[MVS] KCaScF6 (space group No. 174) (remark: doubtful): me* = 6.25 m0